Simulation summary

HSE06 ΔSCF on r2SCAN+rVV10 geometries gives a surface Zn atom (bonded to 4 O, and to N of the adsorbate; 1.1 Å below the adsorbate-free surface's top heavy atom) beside the adsorbed product of the step O-H* + Sn(iPr)(NMe2)3 → O-Sn(iPr)(NMe2)2* + HNMe2 on hydroxylated wurtzite ZnO(0001) with a bridging OH density of 5.6 × 10¹⁴ cm⁻² (adsorbed at an areal density of 0.92/nm²) (remark: its lab check passed, but had no case like this; the slab has an unscreened polarization field; the slab's own field lowers the top's lines by roughly 0.2 eV against the substrate's; its calibration, in a metal, may not carry over; the product may have lower forms) an EB(Zn 2p3/2) (adsorbate-free surface E_vac = 0, calibrated to one experimental line) of 1024.00 eV.